{"formula": "Ba2LaNbO6", "sg": "No. 12", "case": "Ir-on-Nb substitution, sublattice concentration 1/4", "xc": "PBEsol", "remark": "doubtful: two programs disagree under PBEsol", "substitution energy [eV]": 7.31}
{"formula": "hexagonal beta-CuCNS", "case": "Nb-on-Cu substitution, sublattice concentration 1/8", "xc": "SevenNet-0 (machine-learned potential)", "substitution energy [eV]": -0.58}